First-principles data

RuTaK2O6 [Fm-3m]; BLYP (remark: not the ground state); net moment: 0.14 μB/atom
Pt2PdFe [P4/mmm]; r²SCAN; net moment: 1.17 μB/atom
CrLaSi2 [Cmcm]; HSE12s (remark: not the ground state); net moment: 1.12 μB/atom
Al3Rh2Mn [P4/mmm], biaxially strained by -1.5% in the (001) plane; PBEsol+SOC; net moment: 0.39 μB/atom
Ir2Ru2EuBaGe4 [C222]; r²SCAN; net moment: 0.69 μB/atom
RuCaBa2Se6 [I4/m]; mBEEF; net moment: 0.00 μB/atom
InMnVH6 [P312]; HSE (remark: doubtful); net moment: 0.11 μB/atom
1T-MnO2 [P-3m1]; LAK; net moment: 1.00 μB/atom